We ran RPBE on Mo_4 cluster adsorbed on Mo(110) (most favorable adsorption geometry found, cluster unreacted with the surface) (remark: the same calculation in r2SCAN+rVV10 missed its lab check) and found that its energy per atom to break the cluster up completely into isolated adatoms on the surface is 0.34 eV, its energy required to detach a single atom from the cluster onto the bare surface as an isolated adatom is 0.65 eV, its ΔE per atom relative to bulk metal is 0.60 eV, its Eb = (E_slab + n E_atom − E_cluster/slab)/n is 5.05 eV and its reaction energy for dissociation into adsorbed fragments of 2 and 2 atoms is 0.66 eV.
We ran r²SCAN+rVV10//rev-vdW-DF2 on the reaction Al(iPr-amd)(C2H5)2* → Al(iPr-amd)(C2H5)* + C2H5* on Al/Co-terminated CoAl(110) (iPr-amd: N,N'-diisopropylacetamidinate) (remark: this method puts whole depositions too far uphill; the slab's lower magnetic state isn't used) and found that its ΔE_rxn (species adsorbed separately) is -0.93 eV.
When the boron atom adsorbed on the (110) surface of tantalum (1.6 B/nm², most stable site) is calculated with RPBE on rescaled rev-vdW-DF2 geometries (remark: the same calculation in rev-vdW-DF2 missed its lab check on pure metals), the ΔE_B = E(B*) + (3/2) E(H2, gas) − E(*) − E(BH3, gas) is -0.98 eV.
We ran ωB97M-V with measured sublimation enthalpies on the reaction Rh(CH2CHCHCH2)Cp(g) + 47/2 H2O2(g) → Rh(s) + 9 CO2(g) + 29 H2O(g) (remark: this method missed its lab check) and found that its ΔHr at 298 K is -78.26 eV.
We ran PBE0-D3(BJ) on gaseous WO(NEtMe)4 and found that its interatomic distance between the central tungsten atom and the oxygen atom of the ligand is 1.707 Å, its interatomic distance between the central tungsten atom and the nitrogen atom of the ligand is 1.991 Å, its intrinsic atomic orbital partial charge on the central tungsten is 1.70 e and its QTAIM atomic charge q(W) at the central atom is 2.76 e.
When the W-O scission intermediate (WO3 model cluster: WO2(OH)-OWO2OH, etchant: NH3, solvent: water) (3 further explicit waters, etchant at 1 mol/L, a path on which the metal first binds the new group; at this point: with the bond whole and a new group other than water on the metal) is calculated with ωB97M-V/SMD//B3LYP-D4, the Wiberg index of the scissile W–O bond to the leaving group is 0.55, the charge of the central W in Knizia's intrinsic atomic orbital scheme is 2.05 e, the net atomic charge of the leaving O from IAO population analysis is -0.83 e and the Wiberg bond order of the new W–N bond is 0.30.
We ran ωB97M-V//r²SCAN+rVV10 on the reaction Al* + F* + H2(g) → AlH* + HF(g) at a top Al atom (originally bonded to 4 F and 2 O) on amorphous AlOF (a-AlOF) (1.39 nm² supercell with the surface rebuilt) (remark: not checked against measurements; one site of one small amorphous model) and found that its reaction energy ΔE for taking up the ligand is 1.88 eV.
We ran PBEsol on HSE06 geometries on the Sn_Si defect in alpha-quartz silicon(IV) oxide (space group P3221) (charge -1, spin 1/2, about C1 symmetry, nucleus: O with 2 Si at 1.61 to 1.62 Å, 3.33 Å from the atom with the most spin) (remark: a lower, rearranged state exists) and found that its isotropic ¹⁷O hyperfine constant A_iso is -20.8 MHz, its electron–nuclear dipolar coupling constant T for ¹⁷O (A∥ = A_iso + 2T) is -1.66 MHz, its e²qQ/h for ¹⁷O is -5.21 MHz and its spin density integrated over the atom's Voronoi cell is 0.036 electrons.
We ran DLPNO-CCSD(T)/CBS//B3LYP-D4 plus ωB97M-V/SMD solvation on the oxidative attack of HOCl on the Si–Si bond of Si(SiH3)F2–SiH3 (a cluster representing silicon) in water (3 extra explicit H2O, [etchant] = 1 M, multistep oxidation pathway) (remark: this method missed its lab check) and found that its overall free-energy barrier ΔG‡ (25 °C, largest climb from the reactants or any earlier minimum) is 68.0 kJ mol⁻¹ and its log10(k_Eyring/s⁻¹) per bond at 25 °C with 1 mol/L etchant is 0.9.
When the Ga_Al defect in α-aluminum(III) oxide (uncharged defects, concentration 1×10^20 cm^-3) is calculated with r²SCAN + T-matrix and Boltzmann transport (remark: this method missed its lab check), the mean phonon relaxation rate due to defect scattering at 2 THz is 0.23 ns⁻¹, the mean phonon relaxation rate due to defect scattering at 3 THz is 1.6 ns⁻¹, the mean phonon relaxation rate due to defect scattering at 4 THz is 8.9 ns⁻¹, the mean phonon relaxation rate due to defect scattering at 6 THz is 170 ns⁻¹, the mean phonon relaxation rate due to defect scattering at 8 THz is 87 ns⁻¹ and the mean phonon relaxation rate due to defect scattering at 12 THz is 50 ns⁻¹.
When the reaction CH2* → CH* + H* on Si-terminated PtSi(011) (axes b < a < c) is calculated with optB88-vdW//rev-vdW-DF2 (remark: the same calculation in rev-vdW-DF2 missed its lab check), the activation energy (Ea) relative to the adsorbed reactant state is 1.85 eV.
When the La_Ga defect in ZnInGaO4 (IGZO) (space group R3m) (direction-averaged, ordered cell, neutral charge state) is calculated with r²SCAN + T-matrix and Boltzmann transport (remark: this method missed its lab check; the real, disordered material conducts heat much less well), the defect density required to reduce the lattice thermal conductivity by 10% at room temperature is 1.8e+19 cm^-3 and the defect density required to reduce the lattice thermal conductivity by 50% at room temperature is 5.8e+20 cm^-3.
We ran PBEsol on TiO2:La,Cl (rutile, 1 La_Ti + 1 Cl_O in 8 f.u.) (stress-free orthorhombic cell (Imm2), most stable ordering examined, axes of the rutile prototype with a ≤ b, constant-strain values for one domain at 0 K) (remark: the same calculation in r2SCAN+rVV10 missed its lab check; the cell is polar, so this may be a frozen ferroelectric's response; undoped rutile TiO2 comes out much too soft) and found that its effective dielectric constant along the b axis over a ±1 MV/cm field range is 61.1, its electric-field-induced polarisation at 1 MV/cm along the stiffer of +b and −b is 5.31 μC cm⁻², its energy stored per unit volume in a 1 MV/cm field along the stiffer of the ±b directions is 2.55 J/cm³, its b-axis polarization induced by a 1 MV/cm field of the softer polarity is 5.34 μC cm⁻² and its stored energy density at 1 MV/cm along the b axis for the softer field polarity is 2.57 J/cm³.
When AlClI2 adsorbed on Al-terminated θ-CuAl2(001) is calculated with optB88-vdW//rev-vdW-DF2 (remark: the same calculation in rev-vdW-DF2 missed its lab check on binding energies), the harmonic Gibbs free energy of adsorption at 10 Pa and 200 °C is -0.87 eV, the harmonic Gibbs free energy of adsorption at 10 Pa and 300 °C is -0.61 eV and the harmonic Gibbs free energy of adsorption at 10 Pa and 400 °C is -0.35 eV.
When the Li_B defect in h-boron nitride (space group P63/mmc) (μi = μi(pure element) for every species) is calculated with HSE06 (remark: not checked against measurements), the formation energy (EF = Eg/2) is 6.69 eV, the preferred defect charge q with the electron chemical potential at mid-gap is -1 e, the defect formation energy at the valence band maximum (q = 0) is 6.96 eV, the defect formation energy at the valence band maximum (q = -1) is 9.45 eV and the defect formation energy at the valence band maximum (q = -2) is 12.60 eV.
When the aqueous half-reaction [SnCl2(OH)2(H2O)2] + 2 H⁺ + 2 e⁻ ⇌ [SnCl2(H2O)2] + 2 H2O is calculated with PBE0-D3(BJ)/SMD//B3LYP-D4 with 12 explicit outer waters (remark: the method's mean absolute error on like measurements is 0.19 V), the standard redox potential (vs. SHE) is 0.24 V.
When gaseous AlH2F (name: fluorodihydridoaluminium) is calculated with ωB97X-D3(BJ), the harmonic vibrational frequency of mode 1 of 6 (ascending order) is 552 1/cm, the harmonic vibrational frequency of mode 2 of 6 (ascending order) is 635 1/cm, the harmonic vibrational frequency of mode 3 of 6 (ascending order) is 775 1/cm, the harmonic vibrational frequency of mode 4 of 6 (ascending order) is 845 1/cm, the harmonic vibrational frequency of mode 5 of 6 (ascending order) is 1991 1/cm and the harmonic vibrational frequency of mode 6 of 6 (ascending order) is 1999 1/cm.
We ran ωB97M-V/C-PCM//B3LYP-D4 with no outer waters on the reaction [Ge(OH)4] + C3H6O3 ⇌ [Ge(C3H4O3)(OH)2(H2O)] + H2O in aqueous solution (ligand, in any protonation state: L-lactate) (remark: not checked against measurements, and ωB97M-V/SMD's mean absolute error on binding constants is 8.1 log units) and found that its log K at 25 °C is -0.9.
When initially bare Ag(111), after adsorbing 20.8 Cl per nm² (0.86 nm² cell) is calculated with r²SCAN+rVV10 (remark: a rebuilt layer, which a real surface needn't reach; from a provisional projection), the mean chlorine–silver ICOHP for added chlorine that is 5-fold coordinated by silver and sits over 0.6 Å below at least one of those atoms is -0.65 eV and the mean ICOBI per Cl–Ag bond for added Cl coordinated to 5 Ag and lying more than 0.6 Å below at least one of them is 0.10.
When the second activated complex formed as water breaks the Si–N bond of Si(OH)3-N(SiH3)2 (a cluster mimicking silicon nitride) with the help of HF in an aqueous medium (3 further explicit waters, etchant at 1 mol/L, associative path; at this point: Si-N breaks and H transfer) is calculated with B3LYP-D4/C-PCM, the Si–N distance to the leaving group is 2.339 Å and the imaginary frequency magnitude is 184 1/cm.
When an In atom (bonded to 5 O; 3.86 Å from the defect) at interstitial H (charge +1; as a hydroxyl; nearest metals Zn at 2.3 Å, Zn at 2.4 Å, In at 2.7 Å, In at 2.8 Å and Ga at 2.9 Å) in a-In–Ga–Zn–O with cation ratio In:Ga:Zn = 4:2:3 is calculated with LAK on r²SCAN geometries (remark: such values missed their lab check, which had only other elements; a learned potential made the glass; the structure isn't a minimum in HSE06; includes a lasting rearrangement of the glass), the nuclear quadrupole interaction constant C_Q(¹¹⁵In) is 115 MHz.
When interstitial H next to interstitial H in Si2N2O (space group Cmc21) (charge 0, atom: N with 3 Si at 1.71 to 1.72 Å, 4.5 Å from the defect) is calculated with r²SCAN ΔSCF (remark: such values missed their lab check), the N 1s core-level binding energy shift from the defect-free crystal is -0.07 eV, the initial-state contribution to the N 1s core-level shift relative to the perfect crystal is -0.10 eV and the screening contribution to the N 1s binding-energy shift with respect to the pristine crystal is 0.03 eV.
When a freestanding 1.84-nm-thick (010)-oriented thin film of NiSi (nickel monosilicide) (space group Pnma) (11 atomic layers thick, top surface covered by an ordered nitrogen overlayer at 3.5 atoms nm⁻², T = 300 K, current ∥ [100]) is calculated with PBEsol on rescaled r²SCAN geometries (remark: not checked against measurements), the ballistic electrical conductance per unit transverse length is 11.6 G₀/nm, the ballistic conductance per unit area is 0.490 ×10¹⁵ S/m², the ratio of ballistic conductance per cross-sectional area to that of the bulk is 0.749, the conductivity relative to bulk at the same constant relaxation time is 0.543 and the ballistic conductance ratio G/G_clean (same crystallographic direction) is 0.798.
We ran rev-vdW-DF2 on the band of the bend of SiH bonded to three Si (2 modes per cell) at the reacting site after the step PH3(g) → PH2* + H* (at two neighbouring top atoms (bare Si and bare Si)) on otherwise H-passivated (111) surface of Si (cell area 1.2 nm²) (remark: not checked against measurements; the product may have lower forms) and found that its out-of-plane IR intensity per cell is 0.0 km/mol.
We ran r²SCAN on HSE06 geometries on a nearest-neighbor Va_Si–O_i pair in 4H-carborundum (4H polytype, charge -1, spin 1/2, on the hexagonal site of Si, about Cs symmetry, nucleus: Si with 4 C at 1.84 to 1.90 Å, 1.84 Å from the atom with the most spin) (remark: the isotropic part lacks core polarization) and found that its Fermi-contact hyperfine coupling a for silicon-29 is 29.3 MHz and its axial spin-dipolar term b of the ²⁹Si A-tensor (A∥ = a_iso + 2b) is 0.50 MHz.
When the reaction Ni(py)2* + 2 Cl* → NiCl2(py)2(g) (py = pyridine) at the added Ni atom (originally bonded to 4 Cl) on NiCl2(10-14) carrying one additional NiCl2 formula unit (1.44 nm² surface cell) is calculated with ωB97M-V//r²SCAN+rVV10 (remark: not checked against measurements; a structure isn't fully relaxed; another spin state is close in energy), the desorption energy (E_des) of the etch product is 2.09 eV.
When Al(C2H5)(EtCp) adsorbed on Al/Ni-terminated NiAl(110) is calculated with r²SCAN+rVV10//rev-vdW-DF2 (remark: the same calculation in rev-vdW-DF2 missed its lab check), the formation energy relative to Al(s), CH4(g) and H2(g) is 7.83 eV.
We ran LAK on r²SCAN geometries on an O atom (bonded to 2 In and 2 Ga; 3.51 Å from the defect) at interstitial H (charge -1; as H on metal; nearest metals Zn at 1.6 Å, In at 1.9 Å, Ga at 2.8 Å, In at 2.9 Å and In at 2.9 Å) in a-In–Ga–Zn–O with cation ratio In:Ga:Zn = 1:2:1 (remark: such values missed their lab check; a learned potential made the glass; usually not the lowest form at this charge) and found that its NQCC C_Q for ¹⁷O is 3.13 MHz.
When gaseous GeMe(OMe) (name: methoxo(methyl)germanium) is calculated with ωB97M-V without VV10//ωB97X-D3(BJ), the net dipole moment is 0.58 D.
When *NHN → *NH + *N over Ir(211) is calculated with RPBE//rev-vdW-DF2, the activation energy (Ea) relative to the adsorbed reactant state is 0.98 eV.
When gaseous AuCl (name: gold monochloride) is calculated with ωB97M-V//ωB97X-D3(BJ) (remark: not checked against measurements; includes a large, rough spin-orbit shift), the first vertical ionization energy is 10.28 eV and the IE_ad is 10.28 eV.
When wurtzite GaN with Zn on 8.33% of the cation sites and Sn on 8.33% of the cation sites (stress-free, one quasi-random Ga40Zn4Sn4N48 cell, single domain) is calculated with HSE06 (remark: not checked against measurements), the piezoelectric coefficient e33 is 0.88 C/m2, the piezoelectric coefficient e31 is -0.45 C/m2, the piezoelectric coefficient e15 is -0.31 C/m2 and the piezoelectric stress constant e31,f of a clamped thin film is -0.69 C/m2.